1. low-density amorphous structure of InGaZnO4 at 4.75 grams per cubic centimetre, O atom (bonded to 3 In and 1 Zn; 2.71 Å from the defect) at an O vacancy holding one H (charge +1; as H on metal; the missing O was bonded to 2 In and 1 Zn; nearest metals In at 1.7 Å, In at 2.4 Å, Ga at 3.1 Å, Zn at 3.3 Å and In at 3.6 Å): r2SCAN (remark: not checked against measurements; a learned potential made the glass; without the cell's charged background, about 0.2 eV higher per unit of positive charge; with the core hole its sign may differ) initial-state contribution to the O 1s binding energy shift from the average over O atoms in the defect-free film 0.10 eV, initial-state O 1s core-level binding energy shift relative to the same atom in the defect-free structure -0.21 eV